PET-OMat-S (machine-learned potential) run on CrCoNi6 (space group I4/mmm) finished: shear modulus (Hill average) = 93.24 GPa, Young's modulus (Hill average) = 238.8 GPa, highest zone-centre vibration of the computed cell = 275.7 cm⁻¹, Poisson's ratio (Hill average) = 0.281, longitudinal speed of sound in a polycrystal = 5.902 km/s, transverse speed of sound in a polycrystal = 3.258 km/s